harmonic transition-state theory on optB88-vdW//rev-vdW-DF2 gives the step in which adsorbed Ru(CH$_{2}$CHCHCH$_{2}$)(CO)$_{3}$ and adsorbed O react to give adsorbed Ru(CH$_{2}$CHCHCH)(CO)$_{3}$ and adsorbed OH on Ru(0001) (remark: the same calculation in rev-vdW-DF2 missed its lab check on barriers; a much lower path may exist) a 200 °C forward rate constant per site at unit coverages, log10(k/s⁻¹) of -11.5, a 300 °C forward rate constant per site at unit coverages, log10(k/s⁻¹) of -7.0, a 400 °C forward rate constant per site at unit coverages, log10(k/s⁻¹) of -3.8 and a log10 of the site-normalized backward rate constant in s⁻¹ at unit coverages, 300 °C of -4.0.
r2SCAN with a full core hole predicts that an O atom (neighbours Ga at 1.85 Å (which has 4 O), Zn at 1.99 Å (4 O), In at 2.07 Å (5 O)) in low-density amorphous InGaZnO$_{4}$ (4.75 g/cm³) (defect-free, quenched sample 4, 1 eV broadening, energy scale calibrated to ZnO's measured peak) (remark: not checked against measurements; a learned potential made the glass) has a maximum cross-section σ$_{max}$ of the 1st of 3 O K-edge absorption peaks of 0.99 Mb, an O K-edge absorption cross section at the 2nd of 3 peaks of 0.73 Mb and an O K-edge XANES peak cross-section (peak 3 of 3) of 0.77 Mb.
PBEsol predicts that the band of the rock of CH3 bonded to C (mixed with the C-C stretch of CH3 bonded to C; the 3rd highest in wavenumber of 4 such; 6 modes per cell) at the reacting site after the step O-H* + Mo(NtBu)2(NMe2)2 → O-Mo(NtBu)2(NMe2)* + HNMe2 on α-cristobalite SiO2(101) with 4.9 single silanols per nm² (1.6 nm² cell) (remark: not checked against measurements; the product may have lower forms; rough, from few k-points) has a total in-plane IR intensity per cell (both components added) of 7.2 km/mol.
r2SCAN+rVV10 gives a rearranged form of amorphous Si3N4 with F and NH, after replacing 1.7 N per nm² by 3 F each (1.16 nm² cell) (remark: a rebuilt layer, which a real surface needn't reach; one patch of a glass that a learned potential made) an average Bader atomic charge before the modification, for lifted surface Si bonded to 2 of the added F of 3.19 e, a mean Bader charge after the modification, lifted surface Si bonded to 2 F of the added atoms of 3.30 e, an average length of the intact Si–N back bonds before surface modification (lifted surface Si bonded to 2 added F) of 1.702 Å and a Si–N bond length following modification, averaged over the intact back bonds of raised surface Si bonded to 2 added F of 1.753 Å.
r2SCAN on r2SCAN+rVV10 geometries predicts that a Cl atom (in Cl2OW; bonded to W; one of 2 alike) of reacted WOCl4 (split into Cl2OW (on Si) and 2 × Cl (on Si)) on bare Si(100) slab with p(2×2) dimer buckling (coverage 0.85 per nm²) (remark: other products may be lower; less sure, as electrons probably drifted into a level that the hole pulls down) has a net Bader charge of the core-ionized chlorine atom, core-hole charge included of 0.10 e and an adsorbate Bader electron gain in the core-hole state (overstates charge transfer) of 0.54.
rev-vdW-DF2 predicts that Al(CH$_{3}$)$_{2}$F* on Mo(321) (remark: this method missed its lab check on binding energies) has a ΔG$_{ads}$ (harmonic approximation, 200 °C, 10 Pa) of -0.97 eV, a ΔG$_{ads}$ (harmonic approximation, 300 °C, 10 Pa) of -0.68 eV and a ΔG$_{ads}$ (harmonic approximation, 400 °C, 10 Pa) of -0.39 eV.
ωB97M-V//r2SCAN+rVV10 predicts that the reaction O-H* + AlMe2(OiPr) → O-AlMe2* + iPrOH (AlMe2(OiPr) = isopropoxodimethylaluminium) on amorphous HfO2 with 6.7 OH per nm² (1.19 nm² cell) (remark: r2SCAN+rVV10 missed its lab check on barriers; one patch of a glass that a learned potential made) has a transition-state energy referenced to the reactants at infinite separation of -2.17 eV.
ωB97X-D3(BJ) predicts that the gas-phase protolysis WH2Cp2 + HCl → WHCp2Cl + H2 has a d(W-H) for the reacting bond of reactant 1 of 1.70 Å, a W-H Mayer BO (reacting bond, reactant 1) of 0.90, a Hirshfeld partial charge on the W atom of the first reactant of 0.17 e, a d(H–Cl) of the reacting bond in the second reactant of 1.28 Å and a MBO of the reacting H–Cl bond in reactant 2 of 0.99.
ωB97X-D3(BJ) predicts that gaseous Rh(CH2CHCH2)3 has a molecular dipole moment of 0.42 D.
r2SCAN-D4/SMD//B3LYP-D4 predicts that the reaction of HCl with Al(OH)$_{2}$(H$_{2}$O)–OAl(OH)$_{2}$(H$_{2}$O) (model compound for Al$_{2}$O$_{3}$) that cleaves the Al–O linkage in aqueous solution (3 further explicit waters, etchant at 1 mol/L, its parts already together, a path on which the metal first binds the new group) (remark: this method missed its lab check; includes the metal's uptake of water; the metal may hold too few waters; forms with a further bridge, which can be much lower, were left out) has a G$_{rel}$ of the reactant complex (RC) at 25 °C, with the infinitely separated reactants set to zero of -53.8 kJ/mol, a Gibbs energy of activation Δ‡G for TS1 measured from the isolated reactants (formation of the Al-Cl bond, 25 °C) of -12.8 kJ/mol, a relative free energy of the pre-cleavage intermediate carrying a new non-aqua ligand on the metal (25 °C, sum of isolated reactants set to zero) of -32.2 kJ/mol, a Gibbs free energy of TS2 (Al–O bond cleavage) relative to the separated reactants at 25 °C of 4.5 kJ/mol and a ΔG$_{PC}$ relative to isolated reactants (T = 25 °C) of -19.9 kJ/mol.
transition-state theory on optB88-vdW//r2SCAN+rVV10 gives bis(ethylbenzene)molybdenum adsorbed on a full inhibitor layer of acetic acid (bound by AcOH → C2H3O2* + ½ H2; 5.6 per nm²), less one molecule per cell, on clean TiN(100) (1.78 nm² cell, gas at 10 Pa) (remark: not checked against measurements; with estimated vibrations) a log10 of the fractional coverage of physisorbed or chemisorbed intact molecules in equilibrium with the gas at 250 °C, not counting reactions of -3.0.
r²SCAN predicts that Mn on the Zr site (Mn$_{Zr}$) in ZrO$_{2}$ (Pca2$_{1}$, #29) has an unpaired electron number in the q = 0 state of 3, an unpaired electron number in the q = -1 state of 4, an unpaired electron number in the q = -2 state of 5, a Mn site-projected magnetic moment inside the PAW augmentation sphere, defect charge 0 of 2.91 μB, a Mn site-projected magnetic moment inside the PAW augmentation sphere, defect charge -1 of 3.75 μB and a Mn site-projected magnetic moment inside the PAW augmentation sphere, defect charge -2 of 4.52 μB.